Calculated properties

H loss from cyclo[C(CHCH2)CHCHCHCHCH]* to the surface, giving cyclo[C(CHCH)CHCHCHCHCH]* + H*, on Ru(10-11) | r2SCAN+rVV10//rev-vdW-DF2 (remark: the same calculation in rev-vdW-DF2 missed its lab check) | activation energy from the adsorbed reactant: 0.43 eV | transition-state energy referenced to the vapour-phase reactant: -4.15 eV
bond scission of adsorbed SiCl(CH3)3 that gives Si(CH3)3* and Cl* on iridium (111) | optB88-vdW//rev-vdW-DF2 (remark: the same calculation in rev-vdW-DF2 missed its lab check) | activation energy from the adsorbed reactant: 0.83 eV | transition-state energy referenced to the vapour-phase reactant: 0.12 eV
bond scission of adsorbed CH3NCH2 that gives CH3NCH* and H* on cobalt (0001) | optB88-vdW//rev-vdW-DF2 (remark: the same calculation in rev-vdW-DF2 missed its lab check) | activation energy from the adsorbed reactant: 0.20 eV | transition-state energy referenced to the vapour-phase reactant: -1.19 eV
AlH(N(CH3)3)* decomposition to AlH* and N(CH3)3* on the aluminum-terminated (110) surface of Al3Ti | rev-vdW-DF2 (remark: this method missed its lab check) | activation energy from the adsorbed reactant: 0.52 eV